Computed values

compound	symmetry	system	method	remark	result
ordered Ta0.25Nb0.75N	Pmm2, no. 25	-	GGA-PBEsol	-	lattice constant a 2.932 Å; lattice constant b 5.723 Å; lattice constant c 5.078 Å
(11-20)-oriented ordered GaAs0.5Sb0.5 surface	R3m, no. 160	6.3 Å thick film	r²SCAN	doubtful: it includes the strain energy of another functional's geometry	surface energy 0.6 J/m2